Calculated properties

scandium phosphide ScP2 (P2_1/c), compare: mixture
functional: PBEsol against the same mixture
ΔE vs. competing-phase mixture (PBEsol): 5 meV atom⁻¹